Calculated properties

## Ba2 In1 Pd3 in R-3m, #166, neutral N interstitial, 24 atoms per supercell
TM results
mean density of states in a window of roughly ±0.4 eV centred on EF: 0.491 states/eV per atom

## TaNb5As3P3 in Imm2, neutral P vacancy (site 1 of 3), 48-atom cell
r2SCAN results
mean density of states in a window of roughly ±0.4 eV centred on EF: 0.304 states/eV per atom

## Al1 Mo1 V4 in P4/mmm, #123, Al-site Zn, 1 out of 4
r2SCAN results
mean density of states in a window of roughly ±0.4 eV centred on EF: 0.914 states/eV per atom

## Nb3Mo3Al2C4 in P3m1, neutral C vacancy (site 4 of 4), 48-atom cell
PBEsol results
mean density of states in a window of roughly ±0.4 eV centred on EF: 0.490 states/eV per atom

## sudovikovite (platinum diselenide), Pt-site Sb, 1 out of 9
rVV10 results
mean density of states in a window of roughly ±0.4 eV centred on EF: 0.319 states/eV per atom

## Al11 Pb1 Ru2 in P1, #1, two widely spaced dopants
mBEEF results
remark: doubtful: the average over energy may be far from the value at the Fermi level itself, and can even change the other way
mean density of states in a window of roughly ±0.4 eV centred on EF: 0.295 states/eV per atom

## VPt3 in Pm-3m, W substituting for Pt, 1 in 24
HSE06 results
remark: doubtful: the cell isn't fully relaxed
mean density of states in a window of roughly ±0.4 eV centred on EF: 0.423 states/eV per atom
spin polarization near EF: 15.82 %
total spin moment ms of the cell: 13.18 μ_B
maximum spin magnetic moment on a single atom: 1.913 μ_B

## Au3 Zn8 in C2/m, #12
PBEsol results
mean density of states in a window of roughly ±0.4 eV centred on EF: 0.217 states/eV per atom

## Al6 Co1 Ni1 Pt2 in Pm, #6
LAK results
mean density of states in a window of roughly ±0.4 eV centred on EF: 0.335 states/eV per atom

## Cd1 O4 Pd3 in Pm-3n, #223
r2SCAN results
mean density of states in a window of roughly ±0.4 eV centred on EF: 0.177 states/eV per atom

## D019 WIr3, W-site Ni, 1 out of 6
HISS results
mean density of states in a window of roughly ±0.4 eV centred on EF: 0.284 states/eV per atom
spin polarization near EF: 0.20 %
total spin moment ms of the cell: 2.006 μ_B
maximum spin magnetic moment on a single atom: 1.617 μ_B

## FeCo3B4 in Pm
PBEsol results
mean density of states in a window of roughly ±0.4 eV centred on EF: 0.658 states/eV per atom
spin polarization near EF: -27.13 %
maximum spin magnetic moment on a single atom: 0.838 μ_B

## Ge1 Ir2 La1 Si1 in I4mm, #107, neutral Ge vacancy, 25 atoms per supercell
r2SCAN results
mean density of states in a window of roughly ±0.4 eV centred on EF: 0.411 states/eV per atom

## B2 Ba2 Pt7 Sr1 in C2/m, #12, neutral B self-interstitial, 36 atoms per supercell
r2SCAN results
mean density of states in a window of roughly ±0.4 eV centred on EF: 0.272 states/eV per atom

## Mg1 Sc2 Sn1 in P4/mmm, #123, Sn-site Al, 1 out of 8
HSE06 results
mean density of states in a window of roughly ±0.4 eV centred on EF: 0.717 states/eV per atom

## TaNi7 in P-6m2, Cu substituting for Ni (site 1 of 3), 1 in 21
LDA results
mean density of states in a window of roughly ±0.4 eV centred on EF: 1.280 states/eV per atom

## Sb5 Sc8 Sn1 in I-4, #82, Sb-site Pb (site 1 of 2), 1 out of 10
r2SCAN results
mean density of states in a window of roughly ±0.4 eV centred on EF: 0.900 states/eV per atom

## Al8 Co1 Hf2 in P4/mmm, #123
HSE06 results
mean density of states in a window of roughly ±0.4 eV centred on EF: 0.288 states/eV per atom

## Au2 Pd7 Ta3 in I4/mmm, #139
HSE03 results
mean density of states in a window of roughly ±0.4 eV centred on EF: 0.397 states/eV per atom

## Ca1 Rh2 Y1 in P4/mmm, #123
HISS results
mean density of states in a window of roughly ±0.4 eV centred on EF: 0.276 states/eV per atom

## delta′-dititanium nitride, Ti-site Al, x_Al = 12.5%
MS1 results
mean density of states in a window of roughly ±0.4 eV centred on EF: 0.454 states/eV per atom

## Nb1 S3 Se5 W3 in Cm, #8
HSE03 results
mean density of states in a window of roughly ±0.4 eV centred on EF: 0.248 states/eV per atom

## Pd in Fm-3m, Hf substituting for Pd, 1 in 27
r²SCAN+SOC results
mean density of states in a window of roughly ±0.4 eV centred on EF: 1.404 states/eV per atom

## Fe6AlGaSi4 in P6/mmm
PBEsol results
mean density of states in a window of roughly ±0.4 eV centred on EF: 0.638 states/eV per atom
spin polarization near EF: -55.02 %
modulus of rigidity (Hill average): 104.7 GPa
aggregate Young's modulus Y (VRH): 263.6 GPa
second-order elastic constant C11: 340.2 GPa
second-order elastic constant C12: 126.8 GPa

## 211 MAX phase Ti2AlC, Ti-site Co, 1 out of 16
vdW-DF3-opt2 results
mean density of states in a window of roughly ±0.4 eV centred on EF: 0.518 states/eV per atom

## Nb3 Si2 in P4/mbm, #127, Nb-site Cd (4-fold site), 1 out of 18
HSE06 results
mean density of states in a window of roughly ±0.4 eV centred on EF: 0.372 states/eV per atom

## TiPdGe in P-62m, Pb substituting for Ge (next to 6 Pd and 3 Ti), 16.7% Pb
HSE06 results
remark: doubtful: the average over energy may be far from the value at the Fermi level itself, and can even change the other way
mean density of states in a window of roughly ±0.4 eV centred on EF: 0.379 states/eV per atom

## Ca1 Mg1 O8 Y2 in Cm, #8
LAK results
remark: doubtful: the average over energy may be far from the value at the Fermi level itself, and can even change the other way
mean density of states in a window of roughly ±0.4 eV centred on EF: 0.802 states/eV per atom

## SrY2Sn9 in P4/mmm, neutral Sn vacancy (site 3 of 4), 24-atom cell
PBEsol results
mean density of states in a window of roughly ±0.4 eV centred on EF: 0.496 states/eV per atom

## Co1 Cu2 Sc3 in Cmmm, #65, neutral Sc vacancy (8-fold site), 24 atoms per supercell
HISS results
mean density of states in a window of roughly ±0.4 eV centred on EF: 0.574 states/eV per atom
spin polarization near EF: -0.04 %
total spin moment ms of the cell: 0.834 μ_B
maximum spin magnetic moment on a single atom: 1.678 μ_B

## Ag1 In3 S8 Sn2 in R3m, #160, S-site Te (next to 1 Ag, 2 In and 1 Sn), 1 out of 16
v2-sregTM results
mean density of states in a window of roughly ±0.4 eV centred on EF: 0.097 states/eV per atom

## Au6In5Bi in R32
HSE06 results
mean density of states in a window of roughly ±0.4 eV centred on EF: 0.315 states/eV per atom